Calculated properties

dicobalt hexacarbonyl tert-butylacetylene adsorbed on hydroxylated monoclinic HfO2(-111), with 2.3 terminal OH and 2.3 bridging OH per nm², 0.76 intact molecules per nm² by r2SCAN+rVV10 (remark: not checked against measurements) -> E$_{ads}$ (negative for stable adsorption) -1.26 eV
Al(NMe2)3 adsorbed on amorphous SiO2 with 4.1 OH per nm², coverage 0.69 per nm², intact by HSE06-D3//r2SCAN+rVV10 (remark: the same calculation in r2SCAN+rVV10 missed its lab check; one small patch, and a learned potential made the glass; counts from the monomer, though the vapour can be largely dimers; the surface is metastable, as it has a lower form; at best metastable, as a reacted form is lower in r2SCAN+rVV10) -> E$_{ads}$ (negative for stable adsorption) -1.49 eV
CHF3 adsorbed on a free monolayer of MoS2, coverage 0.72 per nm², intact by rev-vdW-DF2//r2SCAN+rVV10 (remark: not checked against measurements) -> E$_{ads}$ (negative for stable adsorption) -0.16 eV
TiBr$_{4}$ on an amorphous Al$_{2}$O$_{3}$ film surface with [OH] = 7.2 nm⁻², 0.90 intact molecules per nm² by rev-vdW-DF2//r2SCAN+rVV10 (remark: not checked against measurements; partly dissociated, with a bond stretched by over 18%; one small patch, and a learned potential made the glass; the surface is metastable, as it has a lower form; a bond of the surface opens) -> E$_{ads}$ (negative for stable adsorption) -1.32 eV